Simulation summary

Crystal	Symmetry	Case	Method	Remark	Density of states within about 0.4 eV of the Fermi level [states/eV per atom]
4Hb-TaSe2	P63/mmc	La substituting for Ta (site 2 of 2), 1 in 12	rVV10	-	0.588
Ti3Nb2	I4/mmm	-	GGA-PBEsol	-	1.546
trigonal aluminium	P31m, trigonal	neutral Al vacancy (site 1 of 4), supercell of 54 atoms	LDA	-	0.443
cubic copper	Fm-3m, cubic	-	PBEsol+D3(BJ)	-	0.285
tetragonal Rh2PdZn9	P4/mmm, tetragonal	neutral Pd vacancy, supercell of 48 atoms	vdW-DF-C09	-	0.359
hexagonal NbCuSe2	P63mc, hexagonal	neutral Nb vacancy, supercell of 32 atoms	r²SCAN	-	0.247
La4Rh3	I-43d	-	HSE	doubtful: the average over energy may be far from the value at the Fermi level itself, and can even change the other way	0.451
rock-salt titanium mononitride	Fm-3m, cubic	Ba atom occupying a Ti lattice site, 1 out of 27	r²SCAN	-	0.402